* ScGaAlN3 (space group #156): GGA-PBEsol mass per unit volume 4.237 g/cc, mean NN distance 1.949 Å, lattice parameter along the a axis 3.225 Å, lattice parameter c 7.992 Å, average distance from the Sc site to its 4 nearest neighbors 2.047 Å
* Co3N4 (space group Fd-3m), on the lattice of Co3O4: WC (remark: doubtful) average DOS within approximately ±0.4 eV of the Fermi level 0.837 states/eV per atom
* HfCoIr2Si4 (space group #6): GGA-PBEsol average volume per atom 14.2 Å³/atom
* NaLiNb2O6 (space group R3), at 4 GPa: GGA-PBEsol (remark: doubtful) distance from lithium to the furthest atom in its first coordination sphere 2.196 Å
* EuTe (space group #225): r2SCAN+rVV10 average Fermi velocity 1.539 10⁵ m/s, largest atomic spin magnetic moment 6.557 Bohr magnetons [measured: ordered moment = 6.94 μB (NaCl type, for Eu, extrapolated to 0 K)]
* W2Ta (space group #69): LDA calculated E_gap 0.00 eV
* Ag3Cu3Sn2 (space group #25): LDA average DOS within approximately ±0.2 eV of the Fermi level 0.261 states/eV per atom
* HfZrO4 (space group #88), uniaxial strain ε = +0.5% along [001]: GGA-PBE average volume per atom 11.4 Å³/atom
* ReMoN2O2 (space group #7): LDA calculated E_gap 0.00 eV
* RhIrNiAl (space group #160): optB88-vdW average DOS within approximately ±0.2 eV of the Fermi level 1.337 states/eV per atom
* Ti3Hf2C2N3 (space group #8), -3% (010) biaxial strain: SevenNet-0 (machine-learned potential) average volume per atom 10.4 Å³/atom
* Li7TaO6 (space group #146), +1% (0001) biaxial strain: GGA-PBE lattice strain Δd/d_0 of the (0001) planes -0.686 %
* CuCd3Zn2O6 (space group P3m1): LDA net spin moment 0.00 μ_B/atom
* Na4BaN2 (space group #141): PET-MAD-S 1.6 (machine-learned potential) frequency of the lowest Γ-point optical mode (negative values denote imaginary frequencies) -93.32 cm-1
* InGaO3 (space group #155), -1.2% (0001) biaxial strain: RPBE calculated lowest direct bandgap 1.415 eV [measured: unstrained InGaO3 (β-Ga2O3 type, C2/m): band gap = 3.3 eV (approximate)]
* SnSi2 (space group #8), uniaxial strain ε = +3.6% along [100]: GGA-PBEsol lattice parameter along the a axis 15.73 Å, lattice constant b 4.062 Å, lattice parameter c 9.668 Å, mass per unit volume 3.911 g/cc, mean NN distance 2.449 Å, smallest first-neighbour distance of silicon 2.348 Å